1. Br₅CsRb₄ (110) (I4/mmm), 3.5 Å thick layer: HSE06 ionization potential (IP) 6.38 eV
2. D022 VPt3 (I4/mmm), Cr substituting for V, 1 in 9: PBEsol near-Fermi-level density of states (DOS, window half-width ≈ 0.4 eV) 0.940 states/eV per atom, spin polarization around the Fermi energy 15.22 %, total magnetic moment per cell 5.18 μ_B, maximum local spin moment 2.539 μ_B
3. GeHf, (001)-oriented slab, ≈10-Å-thick layer: r2SCAN workfunction 3.60 eV
4. AlAs₄In₅Sb₂ (P1): r2SCAN+SOC theoretical HOMO-LUMO energy gap ΔEHL 0.060 eV